With GW (G₀W₀@r2SCAN), we obtain for PtSnSe (Pca2₁) a QP weight at the VBM of 0.78 and a Z(CBM) of 0.78.
Calculations on SrAg₆F₈ (R3̄) with GW (G₀W₀@r2SCAN) yield a QP weight at the VBM of 0.73 and a Z(CBM) of 0.80.
With GW (G₀W₀@HSE06), we obtain for SrAgAs (P6₃/mmc) a QP weight at the VBM of 0.72 and a Z(CBM) of 0.73.
Calculations on Ag3SbS4 (I-42m) with GW (G₀W₀@r2SCAN) yield a QP weight at the VBM of 0.72 and a Z(CBM) of 0.75.
Calculations on Zr₂Ni₂InBi (I4̄2d) with GW (G₀W₀@r2SCAN) yield a QP weight at the VBM of 0.75 and a Z(CBM) of 0.71.
Calculations on Zn₃InAlO₆ (R3m) with GW (G₀W₀@r2SCAN) yield a QP weight at the VBM of 0.77 and a Z(CBM) of 0.84.
Calculations on Ag₂GeS₃ (Cmc2₁) with GW (G₀W₀@r2SCAN) yield a QP weight at the VBM of 0.75 and a Z(CBM) of 0.78.
With GW (G₀W₀@r2SCAN), we obtain for Ba4ZrTi3O12 (I4mm) a QP weight at the VBM of 0.74, a Z(CBM) of 0.75 and a calculated band gap with SOC of 3.79 eV.
With GW (G₀W₀@r2SCAN), we obtain for CuAl₂AsSe₂ (I4̄m2) a QP weight at the VBM of 0.73 and a Z(CBM) of 0.80.
With GW (G₀W₀@r2SCAN), we obtain for Cu₃Mg₂SbO₆ (R3̄c) a QP weight at the VBM of 0.69 and a Z(CBM) of 0.76.